Task: estimate the binary-encounter-Bethe (BEB) theory on Hartree-Fock orbitals with an ωB97M-V threshold result for gaseous GaCl(NH2)2 (name: diamidochlorogallium) (remark: not checked against measurements).
Answer: total EI cross section (10 eV) 0.0316 Å², total EI cross section (12 eV) 0.324 Å², total EI cross section (15 eV) 1.54 Å², total EI cross section (20 eV) 3.87 Å², total EI cross section (30 eV) 7.17 Å² and total EI cross section (50 eV) 10.0 Å²